DFT results

## InGaZnO₄ (amorphous, low density, 5.24 g/cm³), Zn atom (bonded to 4 O at 1.89 to 2.05 Å) (the lower in coupling of 2 such), defect-free, melt-quenched sample 1
r2SCAN results
remark: such values missed their lab check; a learned potential made the glass
quadrupole coupling C_Q of ⁶⁷Zn: 17.6 MHz
field-gradient asymmetry η: 0.72